Calculated properties

Formula	System	Functional	Remark	Result
elementary step H2* → 2H* on Mo(321) in the presence of 2.4 acac* per nm²	1.67 nm² cell, acac: acetylacetonate	harmonic transition-state theory on rev-vdW-DF2	this method missed its lab check on clean surfaces' barriers	log10 of the reverse rate constant in s⁻¹ at 300 °C, per site at unit coverages 3.7; base-10 logarithm of the reaction probability per incident gas molecule at 300 °C, if not blocked by the layer 0.0
reaction HCOOH* → HCO* + OH* on Ir(111) precovered with 1.2 (EtCp) per nm²	1.61 nm² cell	harmonic transition-state theory on RPBE//rev-vdW-DF2	-	log10 of the reverse rate constant in s⁻¹ at 300 °C, per site at unit coverages 9.4
I-loss step SiHI3* → SiHI2* + I* on the ScSi(010) slab (Sc/Si-terminated, bulk cell edges c < a < b)	-	harmonic transition-state theory on RPBE//rev-vdW-DF2	it probably has a faster way to split; no saddle, as the path falls straight to the products; a reactant or product has no intact minimum	log10 of the reverse rate constant in s⁻¹ at 300 °C, per site at unit coverages 8.1
the reaction Co(tmeda)Cl2* → Co(CH3N(CH3)CH2CHN(CH3)CH3)Cl2* + H* on Si-terminated CoSi2(111)	tmeda: tetramethylethylenediamine	harmonic transition-state theory on r2SCAN+rVV10//rev-vdW-DF2	the same calculation in rev-vdW-DF2 missed its lab check on barriers; a bond is so stretched that an adsorbate may be little more than its pieces; the barrier may be far too high, as the path may not begin at the reactant's lowest pose; only an estimate, as no saddle converged	log10 of the reverse rate constant in s⁻¹ at 300 °C, per site at unit coverages 1.9
the reaction Ru(dmpd)2* + O* → Ru(CH3C(CH2)CC(CH2)CH3)(dmpd)* + OH* on Ru(10-11)	dmpd: 2,4-dimethylpentadienyl	harmonic transition-state theory on RPBE//rev-vdW-DF2	close to its periodic image, so may depend on the cell's size	log10 of the reverse rate constant in s⁻¹ at 300 °C, per site at unit coverages -12.0
the reaction SiH2I2* → SiHI2* + H* on Ni/Si-terminated NiSi(111) precovered with 1.9 acac per nm²	1.54 nm² cell, acac: acetylacetonate	harmonic transition-state theory on RPBE//rev-vdW-DF2	a lower path may have been missed; the saddle is mainly another motion than the bond's breaking	log10 of the reverse rate constant in s⁻¹ at 300 °C, per site at unit coverages 2.0; base-10 logarithm of the reaction probability per incident gas molecule at 300 °C, if not blocked by the layer -11.5
splitting of surface-bound Si3H8 into adsorbed SiH3SiH2SiH2 and one hydrogen adatom on the silicon-terminated (110) face of Mo3Si precovered with 5.9 iodine atoms per square nanometer	1.35 nm² cell	harmonic transition-state theory on optB88-vdW//rev-vdW-DF2	the same calculation in rev-vdW-DF2 missed its lab check on clean surfaces' barriers; the barrier may be far too high, as the top wasn't joined to the reactant; getting through the layer probably has a higher barrier; no saddle, as the path falls straight to the products	log10 of the reverse rate constant in s⁻¹ at 300 °C, per site at unit coverages 9.5; base-10 logarithm of the reaction probability per incident gas molecule at 300 °C, if not blocked by the layer -9.9
Si3H8* → SiH3SiHSiH3* + H* on Ru/Si-terminated CsCl-type RuSi(110) with 7.2 Cl/nm² preadsorbed	0.97 nm² cell	harmonic transition-state theory on r2SCAN+rVV10//rev-vdW-DF2	the same calculation in rev-vdW-DF2 missed its lab check on clean surfaces' barriers; the surface itself rearranges; the layer rearranges into a higher form than its reference, and a lower one may exist; an adsorbate has partly split; an adsorbed state may be short-lived; the barrier may be too high, as the path starts above the reactants' lowest state	log10 of the reverse rate constant in s⁻¹ at 300 °C, per site at unit coverages 5.3
the reaction Zn(C2H5)2F* → Zn(C2H5)2* + F* on W(110)	-	harmonic transition-state theory on rev-vdW-DF2	this method missed its lab check on barriers; further bonds break past the saddle	log10 of the reverse rate constant in s⁻¹ at 300 °C, per site at unit coverages 11.0
reaction OH* → H* + O* on Si-terminated IrSi(011) (axes b < a < c) precovered with 15.3 Si per nm²	1.57 nm² cell	harmonic transition-state theory on rev-vdW-DF2	this method missed its lab check on clean surfaces' barriers; the surface itself rearranges; the barrier may be too high, as the path starts above the reactants' lowest state; the layer is metastable	log10 of the reverse rate constant in s⁻¹ at 300 °C, per site at unit coverages -1.0
Rh(100) surface reaction between an adsorbed hfac ligand and N2H4* that produces H(hfac)* and NH2NH*	Hhfac: hexafluoroacetylacetone (enol), hfac: hexafluoroacetylacetonate	harmonic transition-state theory on r2SCAN+rVV10//rev-vdW-DF2	the same calculation in rev-vdW-DF2 missed its lab check on barriers	log10 of the reverse rate constant in s⁻¹ at 300 °C, per site at unit coverages 9.1
elementary step Al(CH3CH(CH2)CH3)(C5H4Et)* -> Al(CH3CH(CH2)CH3)* + C5H4Et* over Al/Ru-terminated RuAl(110)	-	harmonic transition-state theory on optB88-vdW//rev-vdW-DF2	the same calculation in rev-vdW-DF2 missed its lab check on barriers	log10 of the reverse rate constant in s⁻¹ at 300 °C, per site at unit coverages 8.6
reaction Ni(tmeda)Cl* + Al(CH3)2Cl2* → Ni(tmeda)(CH3)Cl* + Al(CH3)Cl2* on Al-terminated NiAl(100)	tmeda: tetramethylethylenediamine	harmonic transition-state theory on r2SCAN+rVV10//rev-vdW-DF2	the same calculation in rev-vdW-DF2 missed its lab check on barriers; a bond is so stretched that an adsorbate may be little more than its pieces	log10 of the reverse rate constant in s⁻¹ at 300 °C, per site at unit coverages -1.0
reaction of adsorbed NH3 with adsorbed fluorine to form adsorbed NH2 and adsorbed HF on Al/Cu-terminated η2-CuAl(001), with cell axes ordered b < c < a	-	harmonic transition-state theory on r2SCAN+rVV10//rev-vdW-DF2	the same calculation in rev-vdW-DF2 missed its lab check on barriers	log10 of the reverse rate constant in s⁻¹ at 300 °C, per site at unit coverages 9.1
reaction H2* → 2 H* on Al-terminated Al3Ta(110) precovered with 21.5 H per nm²	1.4 nm² cell	harmonic transition-state theory on optB88-vdW//rev-vdW-DF2	the same calculation in rev-vdW-DF2 missed its lab check on clean surfaces' barriers; the layer rearranges into a higher form than its reference, and a lower one may exist; the barrier may be too high, as the path starts above the reactants' lowest state; the layer is metastable; the products may have a lower form, or attract	log10 of the reverse rate constant in s⁻¹ at 300 °C, per site at unit coverages 7.7
the reaction SiF2I2* → SiF2I* + I* on Si/Ti-terminated C54-TiSi2(131) (axes a < b < c)	-	harmonic transition-state theory on optB88-vdW//rev-vdW-DF2	the same calculation in rev-vdW-DF2 missed its lab check on barriers; it probably has a faster way to split; no saddle, as the path falls straight to the products; a reactant or product has no intact minimum	log10 of the reverse rate constant in s⁻¹ at 300 °C, per site at unit coverages 1.7